Relaxed structures from a DFT study of Ti on Nb's site at the 1/2⟨111⟩ screw dislocation in Nb (Im-3m)

They can include metastable forms and reference structures, such as a clean host or a free molecule. Learned potentials proposed many of the starting structures, and made any amorphous part.

The defect in the dipole's cell (Nb404Ti), relaxed in PBEsol with the first 222 atoms held:
405
Lattice="20.0833 -20.8592 1.4861 20.0833 20.8592 -1.4861 0 0 8.5031" pbc="T T T"
Nb 20.99 17.399 -1.175
Nb 27.617 10.427 -0.593
Nb 15.645 8.146 -0.403
Nb 23.69 12.772 -0.394
Nb 19.699 5.807 -0.261
Nb 19.711 10.424 -0.332
Nb 19.703 15.042 -0.294
Nb 15.62 3.591 -0.241
Nb 6.013 5.881 -0.106
Nb 15.473 -1.025 0.122
Nb 10.142 3.651 0.221
Nb 10.147 8.156 0.206
Nb 4.822 -1.022 0.353
Nb 26.31 12.783 0.428
Nb 14.277 5.873 0.534
Nb 11.457 -8.085 0.644
Nb 11.462 -3.385 0.558
Nb 18.362 8.129 0.621
Nb 22.372 10.425 0.586
Nb 18.365 12.718 0.604
Nb 22.359 15.099 0.624
Nb 8.775 1.329 0.714
Nb 4.669 3.598 0.686
Nb 18.316 3.533 0.764
Nb 7.535 -5.726 0.917
Nb 14.212 1.311 0.86
Nb 8.76 5.883 1.038
Nb 18.024 -5.757 1.225
Nb 3.562 -3.392 1.203
Nb 7.447 -1.036 1.178
Nb 18.022 -15.104 1.255
Nb 22.016 -12.722 1.275
Nb 18.009 -10.43 1.293
Nb 14.088 -3.372 1.294
Nb 12.903 8.155 1.34
Nb 14.072 -8.076 1.438
Nb 25.001 10.426 1.438
Nb 3.401 1.272 1.47
Nb 12.898 3.611 1.486
Nb 17.011 10.423 1.508
Nb 24.991 15.132 1.475
Nb 17.003 5.857 1.586
Nb 21.045 8.102 1.573
Nb 21.047 12.747 1.558
Nb 10.149 -10.432 1.682
Nb 10.148 -5.739 1.67
Nb 10.145 -1.034 1.655
Nb 20.99 17.399 1.659
Nb 16.892 1.268 1.823
Nb 7.389 3.617 1.793
Nb 20.809 -19.681 2.008
Nb 6.207 -3.37 2.03
Nb 16.736 -3.391 2.119
Nb 12.847 -1.041 2.131
Nb 20.678 -15.047 2.173
Nb 20.67 -10.429 2.211
Nb 11.53 5.879 2.225
Nb 27.617 10.427 2.242
Nb 16.691 -12.777 2.273
Nb 24.733 -12.705 2.3
Nb 16.692 -8.084 2.259
Nb 2.158 -1.094 2.29
Nb 12.761 -5.727 2.421
Nb 6.077 1.315 2.434
Nb 15.645 8.146 2.431
Nb 23.69 12.772 2.44
Nb 12.764 -10.432 2.472
Nb 19.711 10.424 2.502
Nb 19.703 15.042 2.541
Nb 11.511 1.324 2.578
Nb 15.62 3.591 2.593
Nb 19.699 5.807 2.573
Nb 8.84 -8.084 2.707
Nb 6.013 5.881 2.729
Nb 8.831 -3.384 2.768
Nb 15.473 -1.025 2.956
Nb 10.147 8.156 3.04
Nb 19.392 -17.403 3.054
Nb 19.336 -8.107 3.14
Nb 10.142 3.651 3.055
Nb 23.371 -14.994 3.162
Nb 19.334 -12.752 3.156
Nb 15.388 -5.726 3.211
Nb 4.822 -1.022 3.187
Nb 15.38 -10.431 3.275
Nb 26.31 12.783 3.262
Nb 27.473 -12.699 3.39
Nb 11.462 -3.385 3.392
Nb 14.277 5.873 3.369
Nb 22.372 10.425 3.42
Nb 18.365 12.718 3.439
Nb 11.457 -8.085 3.478
Nb 8.775 1.329 3.548
Nb 4.669 3.598 3.52
Nb 18.362 8.129 3.456
Nb 22.359 15.099 3.459
Nb 18.316 3.533 3.599
Nb 14.212 1.311 3.694
Nb 7.535 -5.726 3.752
Nb 8.76 5.883 3.872
Nb 22.059 -17.322 4
Nb 3.562 -3.392 4.038
Nb 7.447 -1.036 4.012
Nb 18.022 -15.104 4.089
Nb 22.016 -12.722 4.109
Nb 18.009 -10.43 4.128
Nb 18.024 -5.757 4.059
Nb 14.088 -3.372 4.128
Nb 12.903 8.155 4.175
Nb 14.072 -8.076 4.272
Nb 3.401 1.272 4.305
Nb 12.898 3.611 4.321
Nb 17.011 10.423 4.342
Nb 25.001 10.426 4.272
Nb 24.991 15.132 4.309
Nb 17.003 5.857 4.421
Nb 21.044 8.102 4.407
Nb 21.047 12.747 4.392
Nb 10.149 -10.432 4.517
Nb 10.148 -5.739 4.504
Nb 10.145 -1.034 4.489
Nb 20.99 17.399 4.494
Nb 7.389 3.617 4.627
Nb 16.892 1.268 4.657
Nb 20.809 -19.681 4.843
Nb 6.207 -3.37 4.864
Nb 20.678 -15.047 5.007
Nb 20.67 -10.429 5.046
Nb 16.736 -3.391 4.953
Nb 12.847 -1.041 4.966
Nb 16.691 -12.777 5.107
Nb 24.733 -12.705 5.135
Nb 16.692 -8.084 5.093
Nb 2.158 -1.094 5.124
Nb 11.53 5.879 5.059
Nb 27.617 10.427 5.076
Nb 12.764 -10.432 5.306
Nb 12.761 -5.727 5.255
Nb 6.077 1.315 5.268
Nb 15.645 8.146 5.265
Nb 19.711 10.424 5.336
Nb 23.69 12.772 5.275
Nb 11.511 1.324 5.412
Nb 15.62 3.591 5.428
Nb 19.699 5.807 5.407
Nb 19.703 15.042 5.375
Nb 8.84 -8.084 5.541
Nb 8.831 -3.384 5.602
Nb 6.013 5.881 5.563
Nb 15.473 -1.025 5.79
Nb 19.392 -17.404 5.888
Nb 10.142 3.651 5.89
Nb 10.147 8.156 5.874
Nb 23.371 -14.994 5.996
Nb 19.334 -12.752 5.99
Nb 19.336 -8.107 5.975
Nb 15.388 -5.726 6.045
Nb 4.822 -1.022 6.022
Nb 15.38 -10.431 6.11
Nb 26.31 12.783 6.096
Nb 27.473 -12.699 6.225
Nb 11.462 -3.385 6.226
Nb 14.277 5.873 6.203
Nb 11.457 -8.085 6.313
Nb 18.362 8.129 6.29
Nb 22.372 10.425 6.254
Nb 18.365 12.718 6.273
Nb 22.359 15.099 6.293
Nb 8.775 1.329 6.382
Nb 18.316 3.533 6.433
Nb 4.669 3.598 6.355
Nb 14.212 1.311 6.529
Nb 7.535 -5.726 6.586
Nb 8.76 5.883 6.706
Nb 22.059 -17.322 6.834
Nb 7.447 -1.036 6.847
Nb 18.022 -15.104 6.923
Nb 22.016 -12.722 6.943
Nb 18.024 -5.757 6.894
Nb 3.562 -3.392 6.872
Nb 18.009 -10.43 6.962
Nb 14.088 -3.372 6.962
Nb 12.903 8.155 7.009
Nb 14.072 -8.075 7.106
Nb 3.401 1.272 7.139
Nb 25.001 10.426 7.107
Nb 24.991 15.132 7.143
Nb 12.898 3.611 7.155
Nb 21.045 8.102 7.242
Nb 17.011 10.423 7.177
Nb 21.047 12.747 7.226
Nb 10.148 -5.739 7.339
Nb 10.145 -1.034 7.324
Nb 17.003 5.857 7.255
Nb 10.149 -10.432 7.351
Nb 16.892 1.268 7.491
Nb 7.389 3.617 7.461
Nb 20.809 -19.681 7.677
Nb 6.207 -3.37 7.699
Nb 20.678 -15.047 7.841
Nb 16.736 -3.391 7.787
Nb 12.847 -1.041 7.8
Nb 16.691 -12.777 7.942
Nb 20.67 -10.429 7.88
Nb 16.692 -8.084 7.927
Nb 11.53 5.879 7.894
Nb 24.733 -12.705 7.969
Nb 2.158 -1.094 7.958
Nb 12.764 -10.432 8.14
Nb 12.761 -5.727 8.089
Nb 6.077 1.315 8.103
Nb 11.511 1.324 8.247
Nb 8.84 -8.084 8.375
Nb 8.831 -3.384 8.437
Nb 19.392 -17.403 8.723
Nb 23.371 -14.994 8.831
Nb 19.334 -12.752 8.824
Nb 19.336 -8.107 8.809
Nb 15.38 -10.431 8.944
Nb 15.388 -5.726 8.88
Nb 27.473 -12.699 9.059
Nb 22.059 -17.322 9.669
Nb 11.527 10.426 -0.653
Nb 23.69 8.079 -0.381
Nb 15.649 12.701 -0.42
Nb 34.171 3.362 -0.153
Nb 19.572 1.176 -0.069
Nb 19.572 19.677 -0.129
Nb 30.215 1.008 0.222
Nb 30.235 5.729 0.206
Nb 27.497 -3.613 0.399
Nb 36.978 -1.274 0.412
Nb 26.31 8.07 0.439
Nb 14.279 10.424 0.451
Nb 26.298 3.363 0.579
Nb 32.924 1.032 0.702
Nb 36.818 3.385 0.676
Nb 22.358 5.752 0.652
Nb 18.321 17.318 0.714
Nb 31.623 -5.887 0.848
Nb 22.246 1.086 0.856
Nb 26.191 -1.314 1.007
Nb 18.14 -1.093 1.016
Nb 32.845 5.717 0.959
Nb 22.068 -3.538 1.112
Nb 35.712 -3.599 1.195
Nb 31.595 -1.329 1.168
Nb 28.925 8.079 1.234
Nb 22.019 -8.133 1.259
Nb 28.919 3.371 1.312
Nb 12.909 12.695 1.327
Nb 26.104 -10.427 1.43
Nb 26.104 -5.878 1.352
Nb 14.071 -12.789 1.451
Nb 35.556 1.017 1.527
Nb 24.994 5.72 1.498
Nb 17.009 14.99 1.553
Nb 30.235 -8.161 1.679
Nb 30.248 -3.664 1.678
Nb 24.912 1.018 1.748
Nb 20.989 3.452 1.702
Nb 20.816 -1.183 1.942
Nb 31.547 3.375 1.942
Nb 34.369 -5.884 1.989
Nb 31.541 8.076 2.005
Nb 20.683 -5.812 2.141
Nb 24.77 -3.594 2.116
Nb 28.876 -1.34 2.137
Nb 11.527 10.426 2.182
Nb 24.737 -8.149 2.286
Nb 34.303 -1.318 2.283
Nb 27.62 5.722 2.289
Nb 38.222 1.089 2.425
Nb 15.648 12.701 2.415
Nb 28.855 -10.431 2.536
Nb 28.853 -5.886 2.498
Nb 23.689 8.08 2.454
Nb 27.539 1.029 2.564
Nb 23.646 3.386 2.588
Nb 34.173 3.363 2.682
Nb 19.572 19.676 2.706
Nb 19.572 1.177 2.765
Nb 32.992 -3.62 2.926
Nb 23.496 -1.275 2.883
Nb 19.396 -3.457 3.007
Nb 30.234 5.729 3.04
Nb 23.38 -5.859 3.13
Nb 30.232 1.027 3.058
Nb 15.389 -15.139 3.238
Nb 23.371 -10.426 3.207
Nb 27.488 -3.615 3.235
Nb 36.98 -1.275 3.246
Nb 26.31 8.07 3.274
Nb 14.279 10.423 3.286
Nb 27.478 -8.157 3.378
Nb 26.294 3.366 3.41
Nb 32.93 1.029 3.536
Nb 36.819 3.386 3.51
Nb 22.358 5.752 3.486
Nb 18.32 17.318 3.549
Nb 31.622 -5.887 3.685
Nb 22.245 1.087 3.691
Nb 26.173 -1.313 3.845
Nb 18.141 -1.093 3.849
Nb 32.847 5.72 3.794
Nb 22.068 -3.537 3.946
Nb 35.709 -3.599 4.031
Nb 31.604 -1.336 4.001
Nb 22.02 -8.132 4.093
Nb 28.92 3.379 4.149
Nb 28.925 8.079 4.068
Nb 26.105 -5.872 4.185
Nb 12.908 12.697 4.161
Nb 14.071 -12.789 4.285
Nb 26.104 -10.426 4.265
Nb 24.993 5.721 4.332
Nb 35.557 1.017 4.362
Nb 17.009 14.991 4.387
Nb 30.235 -8.159 4.513
Nb 30.237 -3.65 4.508
Nb 20.988 3.453 4.536
Nb 24.908 1.022 4.581
Nb 34.369 -5.885 4.822
Nb 20.814 -1.183 4.776
Nb 31.551 3.377 4.776
Nb 31.542 8.077 4.84
Nb 20.683 -5.811 4.974
Nb 24.768 -3.588 4.96
Nb 28.866 -1.321 4.967
Nb 11.527 10.427 5.016
Nb 24.738 -8.146 5.121
Nb 34.3 -1.319 5.117
Nb 27.621 5.721 5.123
Nb 15.648 12.702 5.249
Nb 28.851 -5.88 5.331
Nb 38.222 1.088 5.26
Nb 23.689 8.079 5.288
Nb 28.855 -10.429 5.371
Nb 27.533 1.047 5.394
Nb 23.644 3.387 5.423
Nb 34.173 3.363 5.517
Nb 19.572 19.676 5.54
Nb 19.571 1.177 5.6
Nb 23.491 -1.272 5.718
Nb 32.986 -3.616 5.763
Nb 19.395 -3.457 5.841
Nb 30.234 1.018 5.89
Nb 30.235 5.73 5.875
Nb 23.371 -10.426 6.041
Nb 23.379 -5.858 5.964
Nb 15.39 -15.139 6.072
Nb 27.497 -3.6 6.074
Nb 36.976 -1.276 6.08
Nb 26.31 8.071 6.108
Nb 14.279 10.424 6.12
Nb 27.478 -8.155 6.213
Nb 26.294 3.367 6.247
Nb 36.818 3.386 6.345
Nb 22.358 5.752 6.32
Nb 32.929 1.023 6.37
Nb 18.321 17.319 6.383
Nb 31.622 -5.881 6.516
Nb 22.244 1.088 6.526
Nb 32.847 5.718 6.628
Nb 26.183 -1.308 6.684
Nb 18.14 -1.093 6.684
Nb 22.067 -3.537 6.782
Nb 31.576 -1.341 6.839
Nb 22.02 -8.133 6.928
Nb 35.71 -3.599 6.865
Nb 28.926 8.079 6.902
Nb 26.107 -5.87 7.022
Nb 28.922 3.376 6.983
Nb 12.909 12.696 6.996
Nb 14.072 -12.789 7.12
Nb 26.103 -10.427 7.098
Nb 35.555 1.016 7.197
Nb 24.994 5.721 7.166
Nb 17.01 14.992 7.222
Nb 30.234 -8.157 7.347
Nb 30.24 -3.654 7.344
Nb 24.912 1.022 7.417
Nb 20.988 3.452 7.371
Nb 20.814 -1.183 7.611
Nb 31.546 3.369 7.609
Nb 34.369 -5.882 7.657
Nb 31.542 8.077 7.674
Nb 20.683 -5.812 7.809
Nb 24.767 -3.592 7.79
Ti 28.865 -1.336 7.804
Nb 24.737 -8.149 7.954
Nb 34.294 -1.318 7.953
Nb 27.623 5.721 7.958
Nb 38.222 1.088 8.093
Nb 28.855 -10.43 8.204
Nb 28.855 -5.883 8.166
Nb 27.539 1.033 8.229
Nb 23.648 3.385 8.258
Nb 32.991 -3.618 8.596
Nb 23.499 -1.274 8.551
Nb 19.395 -3.457 8.676
Nb 23.379 -5.86 8.797
Nb 15.389 -15.139 8.907
Nb 23.371 -10.427 8.875
Nb 27.478 -8.158 9.047

The defect in the dipole's cell (Nb404Ti), relaxed in PBEsol with the first 222 atoms held:
405
Lattice="20.0833 -20.8592 1.4861 20.0833 20.8592 -1.4861 0 0 8.5031" pbc="T T T"
Nb 20.99 17.399 -1.175
Nb 11.526 10.426 -0.655
Nb 15.645 8.146 -0.403
Nb 15.648 12.7 -0.422
Nb 23.69 12.772 -0.394
Nb 19.711 10.424 -0.332
Nb 19.703 15.042 -0.294
Nb 15.62 3.591 -0.241
Nb 6.013 5.881 -0.106
Nb 19.572 19.676 -0.13
Nb 15.473 -1.025 0.122
Nb 10.142 3.651 0.221
Nb 10.147 8.156 0.206
Nb 4.822 -1.022 0.353
Nb 26.31 12.783 0.428
Nb 14.277 5.873 0.534
Nb 14.278 10.423 0.451
Nb 11.457 -8.085 0.644
Nb 11.462 -3.385 0.558
Nb 18.362 8.129 0.621
Nb 18.365 12.718 0.604
Nb 22.359 15.099 0.624
Nb 8.775 1.329 0.714
Nb 4.669 3.598 0.686
Nb 18.322 17.317 0.713
Nb 7.535 -5.726 0.917
Nb 14.212 1.311 0.86
Nb 8.76 5.883 1.038
Nb 18.024 -5.757 1.225
Nb 3.562 -3.392 1.203
Nb 7.447 -1.036 1.178
Nb 18.022 -15.104 1.255
Nb 22.016 -12.722 1.275
Nb 18.009 -10.43 1.293
Nb 14.088 -3.372 1.294
Nb 12.903 8.155 1.34
Nb 26.103 -10.428 1.428
Nb 14.072 -8.076 1.438
Nb 3.401 1.272 1.47
Nb 12.898 3.611 1.486
Nb 17.011 10.423 1.508
Nb 24.991 15.132 1.475
Nb 17.003 5.857 1.586
Nb 21.047 12.747 1.558
Nb 17.01 14.989 1.551
Nb 10.148 -5.739 1.67
Nb 10.145 -1.034 1.655
Nb 20.99 17.399 1.659
Nb 7.389 3.617 1.793
Nb 20.809 -19.681 2.008
Nb 6.207 -3.37 2.03
Nb 16.736 -3.391 2.119
Nb 12.847 -1.041 2.131
Nb 20.678 -15.047 2.173
Nb 20.67 -10.429 2.211
Nb 11.53 5.879 2.225
Nb 11.526 10.426 2.18
Nb 16.691 -12.777 2.273
Nb 24.733 -12.705 2.3
Nb 16.692 -8.084 2.259
Nb 2.158 -1.094 2.29
Nb 12.761 -5.727 2.421
Nb 6.077 1.315 2.434
Nb 15.645 8.146 2.431
Nb 15.648 12.7 2.413
Nb 23.69 12.772 2.44
Nb 28.855 -10.43 2.534
Nb 19.711 10.424 2.502
Nb 19.703 15.042 2.541
Nb 11.511 1.324 2.578
Nb 15.62 3.591 2.593
Nb 8.84 -8.084 2.707
Nb 6.013 5.881 2.729
Nb 19.572 19.676 2.705
Nb 8.831 -3.384 2.768
Nb 15.473 -1.025 2.956
Nb 10.147 8.156 3.04
Nb 19.392 -17.403 3.054
Nb 19.336 -8.107 3.14
Nb 10.142 3.651 3.055
Nb 23.371 -14.994 3.162
Nb 19.334 -12.752 3.156
Nb 23.37 -10.428 3.205
Nb 15.388 -5.726 3.211
Nb 4.822 -1.022 3.187
Nb 15.38 -10.431 3.275
Nb 14.278 10.423 3.285
Nb 26.31 12.783 3.262
Nb 27.473 -12.699 3.39
Nb 11.462 -3.385 3.392
Nb 14.277 5.873 3.369
Nb 18.365 12.718 3.439
Nb 11.457 -8.085 3.478
Nb 8.775 1.329 3.548
Nb 4.669 3.598 3.52
Nb 18.362 8.129 3.456
Nb 22.359 15.099 3.459
Nb 18.322 17.317 3.547
Nb 14.212 1.311 3.694
Nb 7.535 -5.726 3.752
Nb 8.76 5.883 3.872
Nb 22.059 -17.322 4
Nb 3.562 -3.392 4.038
Nb 7.447 -1.036 4.012
Nb 18.022 -15.104 4.089
Nb 22.016 -12.722 4.109
Nb 18.009 -10.43 4.128
Nb 18.024 -5.757 4.059
Nb 14.088 -3.372 4.128
Nb 12.903 8.155 4.175
Nb 26.103 -10.428 4.262
Nb 14.072 -8.076 4.272
Nb 3.401 1.272 4.305
Nb 12.898 3.611 4.321
Nb 17.011 10.423 4.342
Nb 24.991 15.132 4.309
Nb 17.003 5.857 4.421
Nb 21.047 12.747 4.392
Nb 17.01 14.989 4.386
Nb 10.148 -5.739 4.504
Nb 10.145 -1.034 4.489
Nb 20.99 17.399 4.494
Nb 7.389 3.617 4.627
Nb 20.809 -19.681 4.843
Nb 6.207 -3.37 4.864
Nb 20.678 -15.047 5.007
Nb 20.67 -10.429 5.046
Nb 16.736 -3.391 4.953
Nb 12.847 -1.041 4.966
Nb 11.526 10.426 5.014
Nb 16.691 -12.777 5.107
Nb 24.733 -12.705 5.135
Nb 16.692 -8.084 5.093
Nb 2.158 -1.094 5.124
Nb 11.53 5.879 5.059
Nb 15.648 12.7 5.247
Nb 12.761 -5.727 5.255
Nb 6.077 1.315 5.268
Nb 15.645 8.146 5.265
Nb 19.711 10.424 5.336
Nb 23.69 12.772 5.275
Nb 28.855 -10.43 5.368
Nb 11.511 1.324 5.412
Nb 15.62 3.591 5.428
Nb 19.703 15.042 5.375
Nb 8.84 -8.084 5.541
Nb 19.572 19.676 5.539
Nb 8.831 -3.384 5.602
Nb 6.013 5.881 5.563
Nb 15.473 -1.025 5.79
Nb 19.392 -17.404 5.888
Nb 10.142 3.651 5.89
Nb 10.147 8.156 5.874
Nb 23.371 -14.994 5.996
Nb 19.334 -12.752 5.99
Nb 23.37 -10.427 6.039
Nb 19.336 -8.107 5.975
Nb 15.388 -5.726 6.045
Nb 4.822 -1.022 6.022
Nb 15.38 -10.431 6.11
Nb 14.278 10.423 6.12
Nb 26.31 12.783 6.096
Nb 27.473 -12.699 6.225
Nb 11.462 -3.385 6.226
Nb 14.277 5.873 6.203
Nb 11.457 -8.085 6.313
Nb 18.362 8.129 6.29
Nb 18.365 12.718 6.273
Nb 22.359 15.099 6.293
Nb 8.775 1.329 6.382
Nb 4.669 3.598 6.355
Nb 18.322 17.317 6.382
Nb 14.212 1.311 6.529
Nb 7.535 -5.726 6.586
Nb 8.76 5.883 6.706
Nb 22.059 -17.322 6.834
Nb 7.447 -1.036 6.847
Nb 18.022 -15.104 6.923
Nb 22.016 -12.722 6.943
Nb 18.024 -5.757 6.894
Nb 3.562 -3.392 6.872
Nb 18.009 -10.43 6.962
Nb 14.088 -3.372 6.962
Nb 12.903 8.155 7.009
Nb 26.103 -10.428 7.097
Nb 14.072 -8.075 7.106
Nb 3.401 1.272 7.139
Nb 24.991 15.132 7.143
Nb 12.898 3.611 7.155
Nb 17.011 10.423 7.177
Nb 21.047 12.747 7.226
Nb 17.01 14.989 7.22
Nb 10.148 -5.739 7.339
Nb 10.145 -1.034 7.324
Nb 17.003 5.857 7.255
Nb 7.389 3.617 7.461
Nb 20.809 -19.681 7.677
Nb 6.207 -3.37 7.699
Nb 20.678 -15.047 7.841
Nb 16.736 -3.391 7.787
Nb 12.847 -1.041 7.8
Nb 16.691 -12.777 7.942
Nb 20.67 -10.429 7.88
Nb 16.692 -8.084 7.927
Nb 11.53 5.879 7.894
Nb 24.733 -12.705 7.969
Nb 2.158 -1.094 7.958
Nb 12.761 -5.727 8.089
Nb 6.077 1.315 8.103
Nb 28.855 -10.43 8.202
Nb 11.511 1.324 8.247
Nb 8.84 -8.084 8.375
Nb 8.831 -3.384 8.437
Nb 19.392 -17.403 8.723
Nb 23.371 -14.994 8.831
Nb 19.334 -12.752 8.824
Nb 19.336 -8.107 8.809
Nb 15.38 -10.431 8.944
Nb 23.37 -10.427 8.874
Nb 15.388 -5.726 8.88
Nb 27.473 -12.699 9.059
Nb 22.059 -17.322 9.669
Nb 27.618 10.427 -0.593
Nb 23.689 8.081 -0.38
Nb 19.698 5.808 -0.262
Nb 23.64 3.39 -0.242
Nb 34.169 3.364 -0.159
Nb 19.569 1.177 -0.068
Nb 30.238 1.008 0.175
Nb 30.223 5.722 0.196
Nb 27.487 -3.608 0.414
Nb 36.982 -1.274 0.407
Nb 26.31 8.07 0.439
Nb 26.276 3.376 0.584
Nb 22.373 10.425 0.586
Nb 32.925 1.027 0.696
Nb 36.818 3.387 0.673
Nb 22.355 5.753 0.653
Nb 31.621 -5.888 0.848
Nb 18.316 3.532 0.764
Nb 22.246 1.088 0.861
Nb 26.185 -1.305 1.038
Nb 18.139 -1.094 1.017
Nb 32.839 5.714 0.954
Nb 22.066 -3.535 1.119
Nb 35.716 -3.604 1.194
Nb 31.618 -1.333 1.178
Nb 28.923 8.078 1.23
Nb 22.021 -8.132 1.259
Nb 28.9 3.345 1.288
Nb 12.907 12.694 1.323
Nb 14.069 -12.791 1.449
Nb 26.105 -5.871 1.352
Nb 25.002 10.426 1.437
Nb 35.558 1.02 1.52
Nb 24.993 5.722 1.503
Nb 21.045 8.103 1.572
Nb 10.15 -10.435 1.68
Nb 30.233 -8.16 1.676
Nb 30.244 -3.652 1.663
Nb 24.919 1.025 1.744
Nb 20.985 3.453 1.704
Nb 16.891 1.268 1.822
Nb 20.812 -1.183 1.946
Nb 31.54 3.372 1.926
Nb 34.368 -5.887 1.987
Nb 31.538 8.071 2.001
Nb 20.685 -5.811 2.143
Nb 24.763 -3.586 2.134
Nb 28.888 -1.353 2.206
Nb 27.618 10.427 2.241
Nb 24.737 -8.147 2.286
Nb 34.311 -1.32 2.279
Nb 27.618 5.714 2.285
Nb 38.224 1.09 2.423
Nb 12.764 -10.435 2.47
Nb 28.851 -5.883 2.497
Nb 23.69 8.079 2.454
Nb 27.532 1.032 2.575
Nb 23.644 3.386 2.592
Nb 19.698 5.808 2.573
Nb 34.17 3.363 2.676
Nb 19.572 1.177 2.765
Nb 32.996 -3.623 2.924
Nb 23.495 -1.267 2.889
Nb 19.394 -3.458 3.009
Nb 30.244 1.024 3.012
Nb 30.225 5.724 3.029
Nb 23.38 -5.857 3.133
Nb 15.387 -15.139 3.235
Nb 27.486 -3.612 3.248
Nb 36.982 -1.274 3.241
Nb 26.31 8.071 3.275
Nb 27.477 -8.158 3.377
Nb 26.291 3.363 3.418
Nb 22.373 10.426 3.42
Nb 32.93 1.027 3.528
Nb 36.818 3.387 3.507
Nb 22.357 5.753 3.488
Nb 18.317 3.532 3.598
Nb 31.621 -5.888 3.683
Nb 22.245 1.088 3.694
Nb 32.839 5.715 3.79
Nb 26.174 -1.308 3.874
Nb 18.14 -1.093 3.852
Nb 35.715 -3.604 4.028
Nb 22.069 -3.533 3.955
Nb 31.618 -1.335 4.011
Nb 22.02 -8.132 4.095
Nb 28.914 3.374 4.133
Nb 28.923 8.075 4.063
Nb 26.105 -5.87 4.186
Nb 12.907 12.694 4.158
Nb 14.069 -12.792 4.282
Nb 24.995 5.72 4.335
Nb 25.002 10.426 4.272
Nb 35.559 1.02 4.354
Nb 21.045 8.103 4.407
Nb 10.149 -10.435 4.514
Nb 30.233 -8.159 4.511
Nb 30.243 -3.652 4.499
Nb 20.987 3.453 4.537
Nb 24.913 1.025 4.586
Nb 16.891 1.268 4.656
Nb 34.368 -5.887 4.821
Nb 20.812 -1.183 4.778
Nb 31.544 3.374 4.763
Nb 31.539 8.076 4.835
Nb 20.685 -5.811 4.977
Nb 24.766 -3.581 4.97
Nb 28.885 -1.346 5.041
Nb 24.738 -8.146 5.12
Nb 34.309 -1.321 5.113
Nb 27.618 5.716 5.126
Nb 27.618 10.427 5.075
Nb 12.764 -10.435 5.304
Nb 28.851 -5.882 5.331
Nb 38.224 1.09 5.258
Nb 23.691 8.078 5.289
Nb 27.538 1.041 5.4
Nb 23.646 3.388 5.427
Nb 19.699 5.808 5.406
Nb 34.171 3.364 5.51
Nb 19.572 1.177 5.6
Nb 23.498 -1.267 5.729
Nb 32.997 -3.625 5.759
Nb 19.394 -3.458 5.843
Nb 30.253 1.025 5.847
Nb 30.228 5.729 5.865
Nb 23.383 -5.853 5.968
Nb 15.388 -15.138 6.07
Nb 27.485 -3.607 6.085
Nb 36.981 -1.275 6.076
Nb 26.31 8.071 6.108
Nb 27.478 -8.157 6.211
Nb 26.295 3.356 6.261
Nb 36.819 3.388 6.342
Nb 22.356 5.755 6.321
Nb 22.373 10.425 6.254
Nb 32.93 1.026 6.364
Nb 18.316 3.533 6.432
Nb 31.62 -5.887 6.517
Nb 22.244 1.088 6.527
Nb 32.841 5.717 6.623
Nb 26.191 -1.279 6.72
Nb 18.14 -1.093 6.685
Nb 22.066 -3.535 6.788
Nb 31.617 -1.338 6.845
Nb 22.021 -8.132 6.928
Nb 35.716 -3.604 6.862
Nb 28.923 8.077 6.899
Nb 26.106 -5.868 7.022
Nb 28.918 3.364 6.97
Nb 12.908 12.694 6.992
Nb 14.069 -12.791 7.117
Nb 25.002 10.427 7.106
Nb 35.558 1.02 7.189
Nb 24.994 5.719 7.169
Nb 21.045 8.103 7.241
Nb 10.15 -10.434 7.349
Nb 30.233 -8.159 7.345
Nb 30.241 -3.647 7.332
Nb 24.892 1.031 7.42
Nb 20.986 3.454 7.372
Nb 16.892 1.268 7.49
Nb 20.812 -1.183 7.614
Nb 31.544 3.372 7.596
Nb 34.368 -5.887 7.656
Nb 31.539 8.075 7.67
Nb 20.685 -5.812 7.812
Nb 24.766 -3.577 7.803
Nb 28.891 -1.328 7.876
Nb 34.309 -1.321 7.948
Nb 24.737 -8.147 7.954
Nb 27.617 5.717 7.957
Nb 12.764 -10.434 8.138
Nb 38.224 1.09 8.092
Nb 28.851 -5.88 8.165
Ti 27.512 1.049 8.237
Nb 32.997 -3.623 8.593
Nb 23.492 -1.267 8.561
Nb 19.394 -3.458 8.678
Nb 23.381 -5.857 8.802
Nb 15.388 -15.138 8.904
Nb 27.477 -8.158 9.045
